DFT results

According to optB88-vdW//rev-vdW-DF2, the reaction MoO2I2* → MoOI2* + O* on Mo(110) precovered with 14.3 Zn per nm² (1.12 nm² cell) (remark: the same calculation in rev-vdW-DF2 missed its lab check on clean surfaces' barriers; an adsorbed state may be short-lived; it may split as it lands; DFT didn't follow the whole path) has an activation barrier from the adsorbed reactant of 1.19 eV.
According to r²SCAN+rVV10//rev-vdW-DF2, the reaction Rh(EtCp)(chd)* → Rh(chd)* + (EtCp)* on Rh(111) precovered with 7.6 O per nm² (1.57 nm² cell, chd: 1,3-cyclohexadiene) (remark: the same calculation in rev-vdW-DF2 missed its lab check on clean surfaces' barriers; the energy of spin polarization is rev-vdW-DF2's; the layer rearranges into a lower form than its reference; includes a transfer of charge that depends on the cell, and is probably overstated; the layer has a lower arrangement that the search missed; counts from the reactant's rearranged layer; the top may be too high, as its layer is in a higher form than the reactant's; the search may have missed a lower arrangement of the layer; DFT didn't follow the whole path; the slab's lower magnetic state isn't used) has an activation barrier from the adsorbed reactant of 1.15 eV.
According to r²SCAN+rVV10//rev-vdW-DF2, the reaction IrO(EtCp)* → Ir(EtCp)* + O* on Ir(100) (remark: the same calculation in rev-vdW-DF2 missed its lab check; an adsorbate's ring lies on the surface, and has nearly left its metal) has an activation barrier from the adsorbed reactant of 0.53 eV.
At the rev-vdW-DF2 level, the fragmentation of surface-bound Ru(CO)5 into Ru(CO)4 and CO adsorbates on Al-terminated RuAl(100) after preadsorption of 16.1 × 10¹⁴ H atoms/cm² (1.61 nm² cell) (remark: this method missed its lab check on clean surfaces' barriers) shows an activation barrier from the adsorbed reactant of 0.65 eV and an energy of the transition state less that on the clean surface, both relative to the gas of -0.09 eV.
According to r²SCAN+rVV10//rev-vdW-DF2, the reaction AlH2(acac)* → AlH(acac)* + H* on Al/Cu-terminated θ-CuAl2(101) (acac: acetylacetonate) (remark: the same calculation in rev-vdW-DF2 missed its lab check; the surface itself rearranges) has an activation barrier from the adsorbed reactant of 0.11 eV and an energy of the transition state relative to the gas-phase reactant of -1.75 eV.
At the rev-vdW-DF2 level, the reaction Ru(C2H5)Cp(CO)2* → Ru(C2H5)(CO)2* + (Cp)* on Ru(10-15) precovered with 8.9 NH per nm² (1.69 nm² cell) (remark: this method missed its lab check on clean surfaces' barriers; the barrier may be too high, as the path starts above the reactants' lowest state; only an estimate, as no saddle converged) shows an activation barrier from the adsorbed reactant of 2.65 eV and an energy of the transition state relative to the gas-phase reactant of 1.02 eV.
At the rev-vdW-DF2 level, the reaction ZrHCpCl2* → ZrCpCl2* + H* on Al-terminated D023-ZrAl3(110) (remark: this method missed its lab check) shows an activation barrier from the adsorbed reactant of 0.43 eV.
According to optB88-vdW//rev-vdW-DF2, SiH3Cl* dissociation to SiH2Cl* and H* on the Ni/Si-terminated NiSi(111) surface at a preadsorbed CO coverage of 8.6 nm⁻² (1.16 nm² cell) (remark: the same calculation in rev-vdW-DF2 missed its lab check on clean surfaces' barriers; the surface itself rearranges) has an activation barrier from the adsorbed reactant of 1.15 eV and an energy of the transition state relative to the gas-phase reactant of 0.61 eV.
At the r²SCAN+rVV10//rev-vdW-DF2 level, the reaction Al(Me-amd)I* → AlI* + Me-amd* on Al-terminated NiAl(100) (Me-amd: N,N'-dimethylacetamidinate) (remark: the same calculation in rev-vdW-DF2 missed its lab check) shows an activation barrier from the adsorbed reactant of 0.73 eV.
According to optB88-vdW//rev-vdW-DF2, the dissociation step *SiCl3N(CH3)2 → *N(CH3)2 + *SiCl3 on the (110) facet of CoSi2 terminated by both Co and Si (remark: the same calculation in rev-vdW-DF2 missed its lab check; DFT didn't follow the whole path) has an activation barrier from the adsorbed reactant of 0.63 eV and an energy of the transition state relative to the gas-phase reactant of -0.22 eV.